Simulation summary

optB88-vdW//rev-vdW-DF2 gives the conversion of surface-bound N(CH3)2 and NH3 into surface-bound HN(CH3)2 and NH2 on Mo(110) (remark: the same calculation in rev-vdW-DF2 missed its lab check) an activation barrier from the separately adsorbed reactants of 0.78 eV.
r2SCAN+rVV10//rev-vdW-DF2 predicts that the reaction Ru(CH2CHCH2)2(cod)* + O* → Ru(CH2CHCH2)(cod)* + CH2CHCH2O* on Ru(0001) (cod: 1,5-cyclooctadiene) (remark: the same calculation in rev-vdW-DF2 missed its lab check; only an estimate, as no saddle converged) has an activation barrier from the separately adsorbed reactants of 1.44 eV.